DFT results

| compound | space group | case | method | average nearest-neighbor distance [angstrom] | slab thickness between the outermost nuclei [angstrom] | minimum nearest-neighbour distance [angstrom] |
|---|---|---|---|---|---|---|
| Co$_{3}$Al$_{4}$ | R3m | (11-20) slab, 4.1 Å film | PBEsol | 2.411 | 3.024 | 2.179 |